Cs2SrCaCl6 (Fm-3m, no. 225) was studied in HSE, where its calculated least direct gap equals 6.61 eV and its calculated band gap with spin-orbit coupling equals 6.59 eV.